## Mo in Im-3m, F-N pair (F off-centre on a vacant Mo site and interstitial N), 108-site supercell, 2.76 Å apart, sharing 2 host neighbours, F beside 5 Mo, N beside 4 Mo
RPBE on rescaled r²SCAN geometries results
remark: not checked against measurements; may include binding to the vacancy beside F; the interaction reaches far, so further shells and periodic images may matter
binding energy E_b (positive values indicate an attractive interaction): 0.284 eV

## one Se atom on free-standing graphene with a divacancy whose 4 rim atoms each carry one H
HSE06-D3(BJ) on r²SCAN+rVV10 geometries results
remark: barely checked against measurements; a lower state that displaces an atom of the sheet isn't counted
energy released on binding the free atom at its most stable site: 1.14 eV

## ruthenium monoaluminide (RuAl) in Pm-3m, Ti_Al-C_i pair, CsCl prototype, 108-site cell, d = 1.98 Å, non-overlapping host neighbour shells, C neighbours: 1 Al + 4 Ru
RPBE on rescaled r²SCAN geometries results
remark: not checked against measurements
binding energy E_b (positive values indicate an attractive interaction): 0.045 eV

## single Zn atom on freestanding monolayer 1H-MoTe₂ with an O_Te substitutional defect in the upper face
RPBE on r²SCAN+rVV10 geometries results
remark: the same calculation in r2SCAN+rVV10 missed its lab check
binding strength at the deepest site, measured from the isolated atom (positive if bound): -0.14 eV
energy of the transition state for crossing the sheet, with the free atom as zero: 2.78 eV
relative energy of the deepest site (zero: adatom on pristine sheet): 0.01 eV
saddle-point energy for permeation through the sheet, relative to an adatom on the pristine sheet: 2.65 eV

## copper dialuminide (CuAl₂) in I4/mcm, Cl-O complex (off-center substitutional Cl at the Al site, interstitial O), structure: θ phase, supercell: 96 sites, pair distance: 4.26 Å, shared host neighbours: none, Cl coordination: 3 Al, O coordination: 4 Al
PBEsol on rescaled r²SCAN geometries results
remark: not checked against measurements; the lone Cl has another site of nearly the same energy; may include binding to the vacancy beside Cl
binding energy E_b (positive values indicate an attractive interaction): 0.184 eV

## one Sr atom on free-standing monolayer 1H-MoS2 with two neighbouring empty S columns
HSE06+rVV10 on r²SCAN+rVV10 geometries results
remark: the same calculation in r2SCAN+rVV10 missed its lab check; a lower state that displaces an atom of the sheet isn't counted
binding strength at the deepest site, measured from the isolated atom (positive if bound): 4.60 eV
relative energy of the deepest site (zero: adatom on pristine sheet): -3.02 eV

## V single atom on defective free-standing 1H-MoSe₂ monolayer with one missing Mo atom
r²SCAN+rVV10 results
remark: this method missed its lab check
binding strength at the deepest site, measured from the isolated atom (positive if bound): 10.87 eV
energy of the transition state for crossing the sheet, with the free atom as zero: -5.11 eV
energy change on moving one V atom from the bulk to its most stable site: -5.96 eV
formation energy of the pass-through transition state, referenced to bulk V: -0.20 eV
relative energy of the deepest site (zero: adatom on pristine sheet): -8.90 eV
saddle-point energy for permeation through the sheet, relative to an adatom on the pristine sheet: -3.13 eV

## one Ca atom on free-standing monolayer 1T-TiS2 with one S vacancy in the upper face
r²SCAN+rVV10 results
remark: this method missed its lab check
binding strength at the deepest site, measured from the isolated atom (positive if bound): 4.78 eV
energy of the transition state for crossing the sheet, with the free atom as zero: -2.09 eV
energy change on moving one Ca atom from the bulk to its most stable site: -2.54 eV
formation energy of the pass-through transition state, referenced to bulk Ca: 0.15 eV
relative energy of the deepest site (zero: adatom on pristine sheet): 0.23 eV
saddle-point energy for permeation through the sheet, relative to an adatom on the pristine sheet: 2.93 eV

## Cu in Fm-3m, Ni-S pair (Ni on Cu's site and S on Cu's site), 108-site supercell
r2SCAN meta-GGA results
remark: this method missed its lab check on indium's pairs in Cu and Ag
maximum binding energy among the configurations examined (attraction positive): 0.124 eV

## one V atom on suspended single-layer 1H-WSe₂ with one O substituting for Se on the upper side
HSE06+rVV10 on r²SCAN+rVV10 geometries results
remark: the same calculation in r2SCAN+rVV10 missed its lab check; a lower state that displaces an atom of the sheet isn't counted
binding strength at the deepest site, measured from the isolated atom (positive if bound): 1.99 eV
relative energy of the deepest site (zero: adatom on pristine sheet): -0.78 eV

## ruthenium metal (Ru) in P6₃/mmc, W_Ru-O_i pair, pair at 1.90 Å in a cell of 96 lattice sites, no bridging host atoms, 3 Ru in the first shell of O
r2SCAN meta-GGA results
remark: not checked against measurements; the interaction reaches far, so further shells and periodic images may matter
binding energy E_b (positive values indicate an attractive interaction): 0.220 eV

## aluminium (Al) in Fm-3m, pair of substitutional Mn and Ti atoms on the Al sublattice, spin-up/spin-down pair at r = 4.91 Å, sites 4.88 Å apart in the undistorted lattice, 2 matrix atoms neighbouring both, periodic cell of 108 sites
RPBE on rescaled r²SCAN geometries results
remark: the same calculation in r2SCAN missed its lab check on indium's pairs in Cu and Ag; may not be converged with the k-mesh
binding energy E_b (positive values indicate an attractive interaction): 0.049 eV